Calculated properties

Q: What does r²SCAN give for ordered Mg₀.₇₅Zn₀.₂₅O (space group Pm3̄m, no. 221)?
A: The calculated band gap volume deformation potential is -5.68 eV, the dE_g/dP is 32.8 meV per GPa and the calculated volume deformation potential of the minimum direct band gap is -9.28 eV.

Task: estimate the r²SCAN+U result for corundum-type Co₂O₃.
Answer: calculated band gap volume deformation potential -1.93 eV, dE_g/dP 7.0 meV per GPa and calculated volume deformation potential of the minimum direct band gap -1.78 eV

Q: What does r²SCAN give for NaSr₄GdYAl(BO₃)₆ (space group P1, no. 1)?
A: The calculated band gap volume deformation potential is -3.61 eV, the dE_g/dP is 42.0 meV per GPa, the calculated volume deformation potential of the minimum direct band gap is -3.51 eV and the relative change in magnetic moments Δm/m at ΔV/V = +1% is 0.00 %.

Task: estimate the r²SCAN result for HgAl₂SiO₆ (space group C2, no. 5).
Answer: calculated band gap volume deformation potential -3.84 eV, dE_g/dP 28.4 meV per GPa and calculated volume deformation potential of the minimum direct band gap -4.66 eV

Q: What does rev-vdW-DF2 give for hexagonal close-packed Xe?
A: The calculated band gap volume deformation potential is -0.44 eV, the dE_g/dP is 136.7 meV per GPa and the calculated volume deformation potential of the minimum direct band gap is -0.44 eV.